Computed values

Formula, Space group, Method, Result
GdPtIn, P-62m, PBE, ΔE_f -0.98 eV atom⁻¹
Mo5CoB4, P4/m, PBE, max. atomic moment 0.49 Bohr magnetons; saturation magnetisation μ_0M_s 0.00 T; spin polarization ratio at the Fermi energy (absolute value) 0.0 %; FM stabilisation energy against the most favourable competing order -6 meV per magnetic atom